{"formula": "bilayer of α-In2Se3-type Al2Se3 (fourfold side down) midway between AbBcA BcCaB and AbBcA CaAbC stacking", "case": "stacking sequence read from the bottom up, capital letters denote anions", "xc": "optB86b-vdW", "remark": "not checked against measurements; rough, as the gap is nearly or fully closed; sensitive to the choice of valence shells", "E − E(AbBcA BcCaB) [meV per unit cell]": 17.89, "vdW gap d_vdW (atomic plane to atomic plane) [angstrom]": 3.373}